Computed values

[r2SCAN+U] B3FeO6 (P63/mmc): computed band gap Eg = 2.47 eV
[r2SCAN+rVV10] B2S2Te (P-1): computed band gap Eg = 0.82 eV
[r2SCAN+U] O6Si5 (P-4m2): computed band gap Eg = 4.94 eV
[DFT-HSE06] BaAcTiS4 (P4/nmm): computed band gap Eg = 1.41 eV